Calculated properties

With r2SCAN meta-GGA, we obtain for La4Y2C3Se3 (C2/m) (remark: doubtful: the cell and its end members may not have kept one structure) a ΔH_mix relative to Y2CSe (R-3m) and La2CSe (R-3m) of 28.02 meV atom⁻¹.